Computed values

Crystal & Space group & Case & Method & Mean distance to the nearest neighbour [Å] & Shortest distance from O to its first shell of neighbours [Å] & Longest distance from O to its first shell of neighbours [Å] \\
\hline
orthorhombic VMg$_2$O$_3$ & Immm & +2% axial strain along [010] at fixed cross-section & HSE06 hybrid DFT & 2.094 & 2.074 & 2.170 \\